Simulation summary

crystal & space group & system & method & remark & work function [eV] \\
\hline
Hf5TiRh4 & P4/mmm & (101) surface, 9.6 Å film & r2SCAN+SOC & - & 4.10 \\
TiNi$_{2}$Ga(110) & P4/mmm & 4.3 Å film & LDA & - & 4.32 \\
Mg$_{2}$HfZn$_{3}$(101) & P4/mmm & 12.0 Å film & r2SCAN & - & 4.03 \\
Pt2AgB & R3m & (11-20) surface, 4.5 Å film & HSE06 & - & 4.82 \\
BaAgZn$_{2}$(11$\bar{2}$0) & R3m & 11.2 Å film & MGGAC & - & 3.00 \\
V$_{5}$Ir$_{4}$Pt(110) & P4/mmm & 7.7 Å film & PBEsol & - & 4.92 \\
TaRh$_{2}$Ga(110) & P4/mmm & 4.1 Å film & HSE03+SOC & - & 4.42 \\
Mn$_{3}$Ir(111) & Pm$\bar{3}$m & 6.2 Å film & rev-vdW-DF2 & doubtful & 5.29 \\
BaIr2Sn2 & Fddd & (010) surface, 8.6 Å film & r2SCAN & - & 3.66 \\
Ta$_{2}$Te$_{3}$ & C2/m & two-dimensional (2D) nanosheet, 1 layer & rVV10 & - & 4.74 \\
Co$_{2}$Cu$_{5}$(100) & C2/m & 12.3 Å film & r2SCAN & - & 4.63 \\
Ba2AuCu & Amm2 & (010) surface, 9.1 Å film & r2SCAN & - & 2.67 \\
SrAgCu & - & (11-20) film, about 11 Å thick, with Cd for the outermost Ag & r2SCAN & - & 3.37 \\
Y$_{4}$N$_{3}$(100) & I4/mmm & 7.3 Å film & HSEsol & - & 2.03 \\
Fe$_{2}$Ir$_{3}$Zn(101) & P4/mmm & 10.4 Å film & HSE06 & doubtful & 4.50 \\
W$_{3}$Al$_{8}$(100) & C2/m & 8.9 Å film & EV93 & - & 3.87 \\
Au$_{5}$Zn$_{2}$Al$_{2}$(010) & C2/m & 8.7 Å film & r2SCAN & - & 4.75 \\
La$_{3}$Co$_{2}$Ga$_{3}$(010) & C2/m & 6.5 Å film & r2SCAN & - & 3.30 \\
MgZr$_{2}$Au$_{3}$ & - & (101)-oriented film, about 12 Å thick ({301} on the underlying tetragonal axes) & r2SCAN & - & 3.93 \\
Hf$_{2}$TaSe$_{3}$Te$_{3}$ & Cm & two-dimensional (2D) nanosheet, 1 layer & HISS & doubtful & 4.79 \\
CaPdBi & - & (100)-oriented film, about 11 Å thick (on the ordered crystal's own axes), with In for the outermost Bi & HSE06 & - & 3.80 \\
Ni$_{2}$In$_{3}$(11$\bar{2}$0) & P$\bar{3}$m1 & 6.5 Å film & r2SCAN+rVV10 & - & 4.48 \\
ScAlGe & - & (100)-oriented film, about 8 Å thick (on the ordered crystal's own axes), with Tl for the outermost Al & LDA & - & 3.49 \\
IrRh$_{2}$In$_{3}$ & - & (010)-oriented film, about 13 Å thick ({110} on the underlying cubic axes), with Tl for the outermost In & HISS+SOC & - & 4.67 \\
Ni3B & Cmcm & (100) surface, 4.1 Å film & PBEsol & - & 4.86 \\
ScPtAgZn & - & (110)-oriented film, about 9 Å thick, with Au for the outermost Ag & HSE06 & - & 4.18 \\
NiAlP & - & (110) film, about 12 Å thick (on the ordered crystal's own axes), with Tl for the outermost Al & HSE06 & - & 4.07 \\
Rh$_{5}$AgIn$_{4}$(110) & P4/mmm & 9.0 Å film & r2SCAN & - & 4.60 \\
Sr$_{2}$NiGe$_{2}$(010) & C2/m & 6.4 Å film & r2SCAN & - & 3.27 \\
Cu3Sn & - & (001) film, about 10 Å thick, with Al for the outermost Sn & optB88-vdW & - & 4.57 \\
Ir$_{3}$Zn$_{7}$(100) & C2/m & 20.0 Å film & PBEsol & - & 4.88 \\
MgPdAuZn & - & (110)-oriented film, about 13 Å thick, with Cu for the outermost Au & r2SCAN & - & 4.26 \\